Simulation summary

AlN₇Sc₆ (space group I4/mmm, No. 139) was studied in DFT (PBEsol), where its formation energy equals -1.92 eV/atom. La₂LiNbO₆ (space group R3, No. 146) was studied in optB86b-vdW (remark: doubtful: it includes the strain energy of another functional's geometry), where its formation energy equals -3.23 eV/atom. In6AlAs6Sb (space group R3m) was studied in DFT-LDA (remark: doubtful: it includes the strain energy of another functional's geometry), where its formation energy equals -0.20 eV/atom. Within WC, Ga5PBi2Sb2 (space group R3m) (remark: doubtful: it includes the strain energy of another functional's geometry) is found to have a formation energy of -0.04 eV/atom. Within DFT (PBEsol), CoMn7 (space group Fm-3m) is found to have a formation energy of -0.01 eV/atom. Within rSCAN, C₅Ta₂V₂W (space group P3m1, No. 156) (remark: doubtful: it includes the strain energy of another functional's geometry) is found to have a formation energy of -0.22 eV/atom. Al₄As₂PSb (space group P4̄m2, No. 115) was studied in DFT (PBEsol), where its formation energy equals -0.35 eV/atom. InGa4AsP4 (space group R3m) was studied in HSE06 hybrid DFT, where its formation energy equals -0.45 eV/atom.